First-principles data

orthorhombic CrIr2Co [Pmmn] was studied in PET-OMat-S (machine-learned potential), where its lowest optical phonon at the zone centre (negative if imaginary) equals 113.3 cm⁻¹. rhombohedral MnInAsSe [R3m] was studied in PBEsol (remark: not the ground state), where its shear modulus (Hill average) equals 18.56 GPa, its Young's modulus (Hill average) equals 49.90 GPa, its elastic constant C11 equals 88.67 GPa, its elastic constant C12 equals 43.90 GPa, its elastic constant C13 equals 34.75 GPa and its elastic constant C33 equals 79.66 GPa. Within PBEsol, NbTaInC [P-3m1] is found to have a density of states within about 0.2 eV of the Fermi level of 0.417 states/eV per atom, a shear modulus (Hill average) of 109.9 GPa, a Young's modulus (Hill average) of 274.3 GPa, an elastic constant C11 of 322.5 GPa, an elastic constant C12 of 89.62 GPa and an elastic constant C13 of 126.1 GPa. tetragonal HfCo2Al5 [I4/mmm] was studied in PET-OMat-S (machine-learned potential), where its shear modulus (Hill average) equals 93.89 GPa, its Young's modulus (Hill average) equals 225.7 GPa, its elastic constant C11 equals 248.4 GPa, its elastic constant C12 equals 65.07 GPa, its elastic constant C13 equals 68.79 GPa and its elastic constant C33 equals 234.3 GPa. tetragonal AgPbSeF [P4/nmm] ((001) biaxial strain, ε_∥ = +2%, ε_⊥ = 0) was studied in HSE06, where its calculated smallest direct gap equals 2.309 eV, its energy relative to the unstrained cell equals 6.121 meV/atom and its mean in-plane stress, positive in tension equals 2.583 GPa. rhombohedral Ga4Al3NSb6 [R3m] was studied in r2SCAN, where its density equals 4.952 g/cm³, its mean distance to the nearest neighbour equals 2.507 Å, its lattice constant a equals 4.212 Å, its lattice constant c equals 72.30 Å and its mean distance from the Sb site to its 4 nearest neighbours equals 2.628 Å. Within PBEsol, rhombohedral CdGe2 [R-3m] (remark: doubtful) is found to have a lattice constant c of 14.74 Å and a mean distance from the Cd site to its 8 nearest neighbours of 2.968 Å. rhombohedral Cd3Be2Se4Te [R3m] was studied in PBEsol, where its elastic constant C44 equals 16.60 GPa, its Poisson's ratio (Hill average) equals 0.346, its longitudinal speed of sound in a polycrystal equals 3.809 km/s, its transverse speed of sound in a polycrystal equals 1.846 km/s and its elastic Debye temperature equals 212.5 K.